DFT results

FeCoSi2 in P4/mmm by LDA -> DOS near E_F (about ±0.2 eV) 0.785 states/eV per atom, mean Fermi velocity ⟨v_F⟩ 2.247 10⁵ m/s, near-E_F spin polarization 20.36 %, maximum atom-resolved spin moment 0.363 μB
Na3BiSe4 in Cmmm by r²SCAN (remark: doubtful: it relaxed to a cell whose proportions differ from the given one's by over 8%) -> DOS near E_F (about ±0.2 eV) 0.649 states/eV per atom
ordered Sn0.3Ge0.7 in R3m by HSE -> DOS near E_F (about ±0.2 eV) 0.055 states/eV per atom
CdCuOS in P4/nmm by PBEsol+SOC -> DOS near E_F (about ±0.2 eV) 0.312 states/eV per atom
FeCuN in P4/nmm by HSE -> DOS near E_F (about ±0.2 eV) 0.265 states/eV per atom, near-E_F spin polarization -24.20 %, maximum atom-resolved spin moment 3.781 μB
MgAgZn in Imma by r²SCAN -> DOS near E_F (about ±0.2 eV) 0.248 states/eV per atom, isotropically averaged Drude plasma energy 6.516 eV, product of resistivity and electron mean free path, averaged over directions 13.15 10⁻¹⁶ Ω m²
Ti2TaS5Se in P3m1, 3 GPa by rVV10 -> DOS near E_F (about ±0.2 eV) 0.352 states/eV per atom
Nb2Ni in I4/mcm by GGA-PBEsol -> DOS near E_F (about ±0.2 eV) 1.183 states/eV per atom, shear modulus (VRH average) 65.49 GPa, Young's modulus (Voigt–Reuss–Hill average) 177.8 GPa, stiffness matrix element C11 296.9 GPa, stiffness matrix element C12 180.9 GPa, stiffness matrix element C13 146.3 GPa